According to r²SCAN+rVV10 shifted to the HSE06 gap, C17H19NO3 (#4) has a refractive index at 589 nm (at 33° from a) of 1.75, a refractive index at 589 nm (at 47° from c) of 1.91 and a refractive index at 589 nm (along b) of 1.94.
According to r²SCAN shifted to the HSE06 gap, Cu2ZrSe2S (C2/m) has a refractive index at 589 nm (at 38° from a) of 3.66, a refractive index at 589 nm (along b) of 3.80 and a refractive index at 589 nm (at 33° from c) of 4.02.
According to r²SCAN shifted to the HSE06 gap, MoO2(TeO3) (#9) has a refractive index at 589 nm (along b) of 2.30, a refractive index at 589 nm (at 21° from c) of 2.33 and a refractive index at 589 nm (at 43° from a) of 2.57.
According to r²SCAN+rVV10 shifted to the HSE06 gap, C12H8Ag3N3O7 (#2) has a refractive index at 589 nm (at 11° from b) of 1.81, a refractive index at 589 nm (at 22° from a) of 1.93 and a refractive index at 589 nm (at 41° from c) of 1.98.